CuAgSc$_{2}$ (No. 63) / r²SCAN / resistivity at 300 K: 26.5 μΩ cm
Al$_{3}$InP$_{3}$Sb (No. 156) / rVV10 / formation energy: -0.37 eV/atom
AgCaSbO$_{4}$ (No. 82) / MACE-MPA-0 (machine-learned potential) (remark: doubtful: it relaxed to a cell whose proportions differ from the given one's by over 8%) / bulk modulus: 40 GPa
GaIn$_{3}$AsP$_{3}$ (No. 6) / HSE / theoretical band gap: 1.19 eV